Computed values

DFT-r2SCAN predicts that a neutral niobium vacancy (V_Nb) in niobium monocarbide (Fm-3m) (with pure niobium as the reservoir for the removed atom) (remark: not checked against measurements; the defect's cell may have distorted, which slightly raises its energy) has a defect formation energy of 4.51 eV. RPBE on rescaled r²SCAN geometries gives a neutral single vacancy (V_Mo) in molybdenum (Im-3m) (remark: not checked against measurements) a defect formation energy of 2.77 eV. Experiment gives Mo (Im-3m) a vacancy formation energy of 3 eV (monovacancy formation enthalpy, positron annihilation). DFT-r2SCAN predicts that a neutral Ta vacancy in Ta2N (P-31m) (removed Ta referred to the pure element) (remark: not checked against measurements) has a defect formation energy of 2.47 eV. PBEsol on rescaled r²SCAN geometries gives a neutral C vacancy in WC (P-6m2) (removed C referred to the pure element) (remark: not checked against measurements) a defect formation energy of 2.61 eV.